* rhombohedral C1 Hf2 N3 Zr2 (space group #166), neutral hafnium vacancy (V<sub>Hf</sub>), 32 atoms per supercell, pure elements as reference: PET-OMAD-S (machine-learned potential) formation energy E<sub>f</sub> 3.09 eV
* BeAg2SnSe4 (space group I-4), Cl substituting for Se, 1 in 16: r2SCAN+D3(BJ)-ATM net magnetic moment of the simulation cell (spin only) 1 μB, max. atomic spin moment m<sub>s</sub> 0.199 μB
* YSc3Cu4 (space group P4/mmm), Zr substituting for Sc (site 3 of 3), 1 in 12: r²SCAN (remark: doubtful: the average over energy may be far from the value at the Fermi level itself, and can even change the other way) average DOS within approximately ±0.4 eV of the Fermi level 0.707 states/eV per atom
* orthorhombic F18 Nb2 Ta1 Zn3 (space group #71): GGA-PBEsol E<sub>f</sub> -2.68 eV/atom
* monoclinic Ag1 Sr1 Te3 V1 (space group #11), neutral vanadium vacancy (Vac<sub>V</sub>), 24-site supercell: r²SCAN average DOS within approximately ±0.4 eV of the Fermi level 0.518 states/eV per atom, spin polarisation of the electronic states near the Fermi level 40.99 %, net magnetic moment of the simulation cell (spin only) 3.972 μB, max. atomic spin moment m<sub>s</sub> 2.205 μB
* monoclinic Al1 Ga1 In2 Te4 (space group #5): HSE CBM effective mass 0.33 m_0
* orthorhombic Cu6 Pt5 Zn1 (space group #71), (001) slab, thickness t = 17.1 Å: vdW-DF3-opt2 vacuum work function 5.50 eV
* tetragonal TaAs<sub>2</sub> (tantalum diarsenide) (space group #139), (100) slab, thickness t = 10.2 Å: HSE (remark: doubtful: it includes the strain energy of another functional's geometry) surface formation energy 1.38 J m-2